Within B2GP-PLYP-D3(BJ)//ωB97X-D3(BJ), the gas-phase dissociative ionization e⁻ + InMe → In⁺ + CH3 + 2 e⁻ (remark: not checked against measurements) is found to have a thermochemical threshold energy at 0 K of 7.90 eV.